Calculated properties

Formula & Space group & System & Theory & Remark & Mean electron effective mass [electron masses] & experiment \\
\hline
boron monoarsenide (BAs) & No. 187 & - & DFT (LDA) & - & 0.33 & - \\
wurtzite cadmium(II) telluride & - & - & DFT-PBE & - & 0.06 & CdTe (cubic, F-43m): electron mass = 0.096 m_e \\
CdI2-type magnesium diiodide & No. 164 & (0001)-plane biaxial strain: +2.4% & DFT (LDA) & doubtful & 0.23 & - \\
SnSiO$_{4}$ & No. 4 & uniaxially strained by +3% along [010] & DFT-PBE & - & 0.60 & - \\
Pt$_{3}$SnSe$_{8}$ & - & freestanding sheet & DFT-PBEsol & - & 0.43 & - \\
cubic PbHfO3 & Pm-3m & - & vdW-DF-C09 & - & 0.27 & - \\
Al$_{2}$BiLaO$_{6}$ & No. 155 & (0001) in-plane biaxial strain of +1.5%, no out-of-plane cell relaxation & DFT-PBE & - & 0.34 & - \\
Zn$_{2}$CdMg$_{3}$O$_{6}$ & No. 6 & - & DFT (r2SCAN) & - & 0.27 & - \\
Zr$_{2}$SrBaO$_{6}$ & No. 44 & at p = 4 GPa & DFT (r2SCAN) & - & 0.66 & - \\
K2CoI4 & P21/m & - & DFT-PBEsol & doubtful & 2.41 & - \\
B$_{2}$NP & No. 156 & - & rev-vdW-DF2 & - & 0.42 & - \\
AlB5N6 & R32 & +2% biaxial strain in the (0001) plane & GFN1-xTB (tight binding) & - & 1.28 & - \\